Simulation summary

| Crystal | Space group | Case | Functional | Mean nearest-neighbour (NN) spacing [Å] | Distance between the top and bottom atomic planes of the slab [Å] | Minimum nearest-neighbour distance [Å] |
|---|---|---|---|---|---|---|
| SrScAgSeTe2(010) surface | Cmcm | thickness t = 14.1 Å | HSE | 2.758 | 12.61 | 2.637 |
| thallium indium fluoride TlInF3 | I4/mmm | (100) facet, thickness t = 8.6 Å | r²SCAN | 2.227 | 6.914 | 2.012 |
| ScPt2Si | Cmcm | (110) surface, 6.9 Å film | r²SCAN | 2.506 | 5.516 | 2.360 |
| IrPt3 intermetallic | P4/nmm | (100) facet, thickness t = 4.1 Å | GGA-PBEsol | 2.599 | 2.775 | 2.460 |